Compound, Space group, Case, Method, Remark, Result
SiO2/Si(001) stack (structure 3), -, "O atom (bonded to 2 Si at 1.62 to 1.68 Å with an angle of 118°; 3.7 Å from the defect's centre; 0.5 Å into the Si from the interface) at a Si dangling bond (backed by three Si, a centre of the Pb family) with added F (charge 0; 0.5 Å into the Si from the interface) in a stack", PBEsol ΔSCF on HSE06 geometries, atoms' shifts narrowly missed their lab check; one small model of the interface; includes this model's interface dipole, "O 1s CLS vs. mean BE inside defect-free a-SiO2 -1.57 eV; O 1s core-level shift in the initial-state approximation, relative to the average for atoms inside the amorphous SiO2 in the absence of the defect -0.18 eV; final-state term in ΔE_B(O 1s), taking the interior mean of the defect-free amorphous SiO2 as zero -1.39 eV"
diamond cubic elemental silicon, Fd-3m, "defect pair of an aluminum substitutional and copper at an interstitial site, charge 0, C3v symmetry, atom: the defect's Al, with 4 Si and 1 Cu as neighbours", RPBE at r2SCAN's lattice, -, "Einstein frequency along the stiffest axis (all other atoms fixed, 64-site supercell, single k-point) 436 cm⁻¹"